Formula & Space group & Case & Functional & Remark & Result \\
\hline
H-terminated Ge(110) except at the reaction site & - & reaction In(CH3)3(g) → In(CH3)2* + CH3* (dissociative adsorption) at two bonded surface atoms (bare Ge and bare Ge), in-plane supercell area 1.36 nm² & r2SCAN+rVV10 & - & In-Ge distance at the transition state (a bond that the reaction forms) 2.83 Å; C-Ge distance at the transition state (a bond that the reaction forms) 2.59 Å; In-C distance at the transition state (a bond that the reaction breaks) 2.35 Å; lower bound on the transition state's imaginary frequency 180 cm-1 \\
Si3Ge (P-4m2) with In on 3.12% of the Ge sites (3.8×10²⁰ cm⁻³) & - & ordered alloy, periodic array of neutral dopants, at the undoped r2SCAN lattice, no spin-orbit coupling & LAK on r2SCAN geometries & the same calculation in HSE06 missed its lab check & optical effective mass (undoped host with as many holes in rigid bands) 0.340 m_e; unscreened plasma energy (undoped host with as many holes in rigid bands) 1.24 eV \\
Zr–N bond cleavage in ZrF3-NH2 (a cluster model of an oxidized zirconium nitride surface) by HF2⁻ in aqueous solution & - & 3 additional explicit water molecules, 1 M etchant, pathway in which the metal first binds the incoming group & LC-ωPBE-D3(BJ)/SMD//B3LYP-D4 & this method missed its lab check; the metal has fewer neighbors than in many solids, so may react far more easily than its film; the metal may hold too few waters; ωB97M-V's barriers on metals are below measured ones & Gibbs energy barrier at 25 °C (largest rise from the reactants or any minimum reached first) 47.2 kJ/mol; log10 of the Eyring rate per bond in s⁻¹ (25 °C, 1 mol/L of etchant) 4.5 \\
bilayer of WSiGeN4 (N-Ge-N-W-N-Si-N from the bottom) on MoSi2N4 in AbBcBbA AbBcBbA stacking & - & stacking order: bottom → top, anions: uppercase, in-plane lattices: strained to match & rev-vdW-DF2 & not checked against measurements & energy relative to AbBcBbA BcCaCcB stacking 59.27 meV per unit cell; interlayer spacing between the facing atomic planes 3.436 Å; electrostatic potential step (vacuum above minus below) 539.4 mV \\
α-cristobalite SiO2(101) with 4.9 single silanols per nm² & - & band of the Si-O stretch of OH bonded to Si (mixed with the motion of the slab's own bonds; the lower in wavenumber of 2 such; one mode per cell) at the reacting site before the step Hf-O-H* + SiMe3(NMe2) → Hf-O-SiMe3* + HNMe2 (earlier: HfCl4 binds at O-H and loses Cl as HCl, then H2O replaces the grafted group's Cl with OH, releasing HCl (three times)), 1.6 nm² cell & PBEsol & such values missed their lab check in r2SCAN+rVV10 & harmonic wavenumber 893 cm-1 \\
amorphous InGaZnO4 of low density (5.24 g/cm³) & - & O atom (bonded to 2 Ga and 1 Zn; 3.48 Å from the defect) at an O vacancy (charge +2; the missing O was bonded to 1 In, 1 Ga and 1 Zn; nearest metals Zn at 1.8 Å, In at 2.3 Å, Ga at 2.5 Å, Ga at 3.5 Å and In at 4.0 Å) & HSE06 on r2SCAN geometries & such values missed their lab check; a learned potential made the glass; includes a lasting rearrangement of the glass & quadrupole coupling C_Q of ¹⁷O 5.49 MHz \\
an O vacancy with added H near the interface of monoclinic HfO2(001) on amorphous SiO2 & - & 0.6 Å into the amorphous SiO2 from interface 1 & HSE06 & one site in one model; the passivant doesn't stay bonded at the defect; a nearby site is lower; a lower state of another sort isn't counted; includes a wider rearrangement of the stack; not checked against measurements & passivation reaction energy (negative if exothermic) exchanging atoms with H2 molecules (Fermi level at mid-gap of monoclinic HfO2) 0.45 eV \\
a 6-atom Ti cluster on bare RuAl(110) & - & unreacted with the surface & PBEsol & the same calculation in r2SCAN+rVV10 missed its lab check & energy of the heaped or upright form less the flat-lying form 2.43 eV \\
HfO2 & Pca2_1 & H–Si complex (H_i–Si_Hf), charge 0, spin 1/2, about C1 symmetry, nucleus: O with 3 Hf at 2.06 to 2.13 Å, 2.78 Å from the atom with the most spin & HSE06 & this charge is never the stable one; the electron may be partly the host's own & principal ¹⁷O hyperfine value (smallest in size) -15.0 MHz; principal ¹⁷O hyperfine value (middle in size) -15.0 MHz; principal ¹⁷O hyperfine value (largest in size) -26.5 MHz; core-polarization part of the isotropic ¹⁷O hyperfine coupling 2.66 MHz \\
bare Ir(111) surface & - & band of the C-H stretch of CH3 bonded to N (the 2nd highest in wavenumber of 3 such; one mode per cell) at the reacting site before the step NMe2* + H* → HNMe2 (earlier: HNMe2 dissociates at a bond to H), 1.0 nm² per periodic cell & rev-vdW-DF2 & such values missed their lab check in r2SCAN+rVV10 & harmonic wavenumber 2791 cm-1 \\
thermal ALD of Cu on Cu(111) from [CuI]3, then chd & - & doses: 10 Pa for 2 s then 100 Pa for 10 s, with 5 s purges, chd: 1,3-cyclohexadiene & a mean-field microkinetic model on rev-vdW-DF2 (worse than guessing on published processes) & this model missed its lab check; growth may be false or begin too cold, as the functionals may put it too far downhill; by-products leave only because the model's crowding weakens their binding; unlimited, CVD-like growth from an endless supply of gas & net Cu growth per cycle (400 °C) 3.0 atoms/nm² \\
amorphous multicomponent oxide with In, Ga and Zn cations in a mole ratio of 4:1:1 & - & 11 O atoms (those within 4 Å of the defect) at an O vacancy holding one H (charge +1; as H on metal; the missing O was bonded to 2 In and 1 Ga; nearest metals Ga at 1.7 Å, In at 2.4 Å, In at 2.6 Å, In at 3.3 Å and In at 3.6 Å) & r2SCAN & not checked against measurements; a learned potential made the glass; without the cell's charged background, about 0.2 eV higher per unit of positive charge & mean initial-state O 1s binding-energy shift (relative to the same atoms without the defect) 0.10 eV \\
interstitial H near the interface of Al2O3 on cation-terminated In0.5Ga0.5As(001) & - & 4.3 Å into the In0.5Ga0.5As from interface 1, the upper cation-terminated (001) face of In0.5Ga0.5As against Al2O3, bonded to 1 As at charge +1, bonded to 1 Ga at charge -1 & TASK & one site in one model; a metastable level in HSE06; the same calculation in HSE06 missed its lab check & transition level above valence band of In0.5Ga0.5As (0/-1) 0.17 eV \\
bromine-doped 2H-WSe2 (P63/mmc) at a doping concentration of 2.0×10²¹ cm⁻³ (6.25% of Se sites) & - & bulk layered structure, periodically repeated neutral impurities, r2SCAN+rVV10 lattice of the pure host, spin-orbit coupling not included & LAK on r2SCAN+rVV10 geometries & not checked against measurements & shift of the valence band edge on doping (aligned at the host's cores) -0.081 eV; spectral weight kept by the valence band edge 96 %; share of the valence band edge on Br 0.4 %; spin splitting of the valence band edge (minority minus majority) 0.108 eV; shift of the conduction band edge on doping (aligned at the host's cores) -0.212 eV; spectral weight kept by the conduction band edge 75 % \\
reaction IrCl* → Ir* + Cl* on Al/Ir-terminated IrAl(110) precovered with 3.9 I per nm² & - & slab cell with a surface area of 1.02 nm² & harmonic transition-state theory on r2SCAN+rVV10//rev-vdW-DF2 & the same calculation in rev-vdW-DF2 missed its lab check on clean surfaces' barriers & log10 of the forward rate constant in s⁻¹ (200 °C) 6.2; log10 of the forward rate constant in s⁻¹ (300 °C) 7.3; log10 of the forward rate constant in s⁻¹ (400 °C) 8.2; log10 of the backward rate constant in s⁻¹ (300 °C, per site at unit coverages) 10.3 \\
W2C & P-31m & interstitial O atom, most favorable position, O surrounded by 4 W and 3 C atoms, with respect to O in gaseous O2 & RPBE on rescaled r2SCAN geometries & not checked against measurements & solution energy (without zero-point energy) 0.18 eV; solution energy (with zero-point energy from r2SCAN) 0.24 eV \\
gaseous TiCl2(OEt) & - & name: dichloro(ethoxo)titanium & binary-encounter-Bethe (BEB) theory on Hartree-Fock orbitals with an ωB97M-V threshold & not checked against measurements & total electron-impact ionization cross section at 10 eV 0.0844 Å²; total electron-impact ionization cross section at 12 eV 0.202 Å²; total electron-impact ionization cross section at 15 eV 1.62 Å²; total electron-impact ionization cross section at 20 eV 5.19 Å² \\
theta-Al2O3 & - & H–vacancy complex (H_i–V_Al), charge +1, spin 3/2, on the Al site with 4 O at a mean 1.77 Å, about Cs symmetry, nucleus: Al with 6 O at 1.85 to 2.01 Å, 1.91 Å from the atom with the most spin, mean of 2 alike & DD-PBE0 on HSE06 geometries & the isotropic part lacks core polarization & isotropic ²⁷Al hyperfine coupling a -7.90 MHz; axial ²⁷Al hyperfine coupling b (A∥ = a + 2b) 0.40 MHz \\
a single Pt adatom on Ta(110) under 3% of biaxial compression & - & - & r2SCAN+rVV10 & this method missed its lab check on metal adatoms & adsorption energy from the free atom (negative if bound) -7.587 eV \\
amorphous HfO2 and amorphous SiO2 between TiN(001) electrodes with 1.7 more O per nm² & - & N atom (bonded to 1 H at 1.02 Å and 5 Ti at 2.13 to 2.29 Å; bonded to the added H; in the electrode's outer plane against the amorphous HfO2) at interstitial H (1.0 Å outside the electrode's outer plane against the amorphous HfO2) in a stack & PBEsol ΔSCF on r2SCAN geometries & atoms' shifts narrowly missed their lab check; one small model of the interface; the stack has a lower, rebuilt form & core-level N 1s binding energy (from the Fermi level, calibrated to one measured line) 397.47 eV; core-level N 1s binding-energy shift (relative to the mean line inside the electrode without the defect) 0.07 eV; initial-state part of the N 1s shift (relative to the mean line inside the electrode without the defect) -0.35 eV; final-state (screening) part of the N 1s shift (relative to the mean line inside the electrode without the defect) 0.42 eV \\
amorphous InZnO_x (In/Zn = 1/1) & - & Zn atom (bonded to 4 O at 1.98 to 2.09 Å), sample 6, generated by quenching, no defect introduced & HSE06 on r2SCAN geometries & such values missed their lab check; a learned potential made the glass & quadrupole coupling C_Q of ⁶⁷Zn 25.5 MHz \\
reaction Ni(EtCp)2* → Ni(cyclo[C(CHCH3)CHCHCHCH])(EtCp)* + H* on Al-terminated Ni2Al3(10-11) & - & - & RPBE//rev-vdW-DF2 & - & activation barrier from the adsorbed reactant 1.17 eV; energy of the transition state relative to the gas-phase reactant 0.49 eV \\
fluorinated wurtzite ZnO(10-10) with 11.9 F/nm² & - & ligand transfer F* + SnCl2 → Cl* + SnFCl, which hands Cl to a top Zn atom (originally bonded to 4 F and 1 O), 1.34 nm² slab cell & HSE06-D3(BJ)//r2SCAN+rVV10 & not checked against measurements; the surface is metastable, as it has a lower form & adsorption energy before reaction (negative if bound) -1.37 eV; reaction energy (from the separated reactants to the separated products) -0.36 eV; reaction energy (from the separated reactants to the adsorbed products, before desorption) -1.79 eV; desorption energy of the gaseous product 1.44 eV \\
amorphous InZnO_x (In/Zn = 2/1) & - & In atom (bonded to 5 O; 3.40 Å from the defect) at interstitial H (charge +1; as a hydroxyl; nearest metals In at 2.7 Å, In at 2.8 Å, Zn at 2.8 Å, In at 2.9 Å and In at 3.1 Å) & HSE06 on r2SCAN geometries & such values missed their lab check, which had only other elements; a learned potential made the glass & quadrupole coupling C_Q of ¹¹⁵In 293 MHz \\
Si(100)-(2×1), with one NH2 and one H on each dimer, and every NH2 on the same side of the row & - & Cl atom (bonded to 3 F, and to N of the surface) of intact adsorbed ClF3, coverage 0.85 per nm² & r2SCAN on r2SCAN+rVV10 geometries & at best metastable, as a reacted form is lower & Bader charge of Cl (ground state) 1.04 e \\
Ni(CH2CHCH2)Cp adsorbed on Ni/Si-terminated NiSi(111) precovered with 1.7 CH2CHCH2 per nm² & - & slab cell with a surface area of 1.16 nm² & rev-vdW-DF2 & - & net Bader charge on the adsorbate -1.02 e; work function change on adsorption 0.09 eV; highest harmonic wavenumber of the adsorbate 3125 cm-1 \\
Hf2Si2O5N2 (amorphous) & - & reaction Hf-O + H2 → Hf-H + H-O of one molecule with one Hf-O bond, at one 2.11 Å bond picked for a low product, with the attacked Hf bonded to 4 O and 2 N, and the leaving O to 3 Hf at angles of 91° and 122° to the bond, in the product & r2SCAN+rVV10 & a learned potential made the glass; other bonds change too & Bader charge of the attacked Hf 2.46 e; Bader charge of the leaving O -1.33 e; Bader charge of the molecule's attacking H -0.59 e; Bader charge of the transferred H 0.68 e \\
antipolar orthorhombic Pbca Hf0.5Zr0.5O2 with a barium cation fraction of 3.12% and a compensating oxygen-vacancy concentration of 1.56% of O sites & - & polar-phase (001) in-plane lattice, ε∥ = -2%, this phase in its lowest-energy epitaxial orientation, single quasirandom Zr16Hf15BaO63 supercell & PBEsol & not checked against measurements & calculated band gap (counting any defect levels) 3.87 eV \\
N on O's site in amorphous Ga-Zn oxide (Ga:Zn = 1:2) & - & mean over sites & r2SCAN & a learned potential made the glass; not checked against measurements, and a related check on crystals missed; the RPA puts such levels lower in energy & transition level below conduction band (+1/-1) 1.01 eV \\
δ-ZnCl2(100) & - & reaction Zn* + Cl* + H2O(g) → Zn(OH)* + HCl(g) at a top Zn atom (originally bonded to 4 Cl), 1.82 nm² cell & RPBE//r2SCAN+rVV10 & not checked against measurements & reaction energy of the ligand's uptake 0.35 eV \\
Y & P6_3/mmc & (0001) facet, outermost Y atom of a relaxed 1×1 slab, thickness 17.1 Å, interlayer spacing 2.85 Å at the cleavage plane & r2SCAN & a lower, probably false magnetic state was set aside & outward displacement from the bulk site -0.04 Å; lateral displacement from the bulk site 0.00 Å; shortest Y-Y distance 3.512 Å \\
ordered Mg0.25Zn0.75Se & P-43m & Co atom occupying a Mg lattice site, ordered alloy, elemental reference states for all atomic chemical potentials & HSE06 & a hybrid suits this metal reservoir poorly; not checked against measurements & formation energy with Fermi level in mid gap 1.16 eV; most stable charge with Fermi level in mid gap 0.00 e; formation energy with Fermi level at valence band top (charge 0) 1.16 eV \\